Calculations on Au$_{2}$HfPt$_{5}$ [I4/mmm] with r2SCAN yield a G-modulus of 62.1 GPa, an elastic modulus (E) of 170 GPa, a Poisson coefficient of 0.37, a theoretical density of 19.7 g/cc, a bulk modulus of 214 GPa and an elastic anisotropy (universal index) of 0.54.

Calculations on LaPtZr [P4/nmm] with r2SCAN yield a G-modulus of 25.4 GPa, an elastic modulus (E) of 69.8 GPa, a Poisson coefficient of 0.37, a theoretical density of 9.07 g/cc, a bulk modulus of 91.2 GPa and an elastic anisotropy (universal index) of 0.96.

Calculations on HfNiRhSc [F$\bar{4}$3m] with r2SCAN yield a G-modulus of 48.9 GPa, an elastic modulus (E) of 133 GPa, a Poisson coefficient of 0.36, a theoretical density of 9.75 g/cc, a bulk modulus of 154 GPa and an elastic anisotropy (universal index) of 0.09.

With r2SCAN, we obtain for Al$_{9}$BaRu$_{2}$ [P6/mmm] a G-modulus of 42.6 GPa, an elastic modulus (E) of 109 GPa, a Poisson coefficient of 0.28, a theoretical density of 4.17 g/cc, a bulk modulus of 83.4 GPa and an elastic anisotropy (universal index) of 0.90.

With r2SCAN+rVV10, we obtain for Nb$_{2}$S$_{6}$Ta [C2/m] a G-modulus of 26.0 GPa, an elastic modulus (E) of 65.6 GPa, a Poisson coefficient of 0.26, a theoretical density of 5.15 g/cc, a bulk modulus of 37.4 GPa and an elastic anisotropy (universal index) of 8.7.

With r2SCAN, we obtain for Mg2SbN [R-3m] a G-modulus of 41.6 GPa, an elastic modulus (E) of 106 GPa, a Poisson coefficient of 0.28, a theoretical density of 4.59 g/cc, a bulk modulus of 78.1 GPa and an elastic anisotropy (universal index) of 4.0.

Calculations on Ho2FeGa8 [P4/mmm] with r2SCAN yield a G-modulus of 52.9 GPa, an elastic modulus (E) of 130 GPa, a Poisson coefficient of 0.23, a theoretical density of 8.04 g/cc, a bulk modulus of 80.7 GPa and an elastic anisotropy (universal index) of 0.06.

Calculations on P$_{4}$Rh$_{6}$Zn [P$\bar{6}$m2] with r2SCAN yield a G-modulus of 66.8 GPa, an elastic modulus (E) of 182 GPa, a Poisson coefficient of 0.36, a theoretical density of 8.97 g/cc, a bulk modulus of 220 GPa and an elastic anisotropy (universal index) of 0.17.